Computed values

| crystal | symmetry | system | method | adsorption energy of CH3 by HSE06 [eV] |
|---|---|---|---|---|
| MgFe2O4 | P4122 | (001) surface | the study of adsorption in HSE06 (starting from r2SCAN's structures) | 0.10 |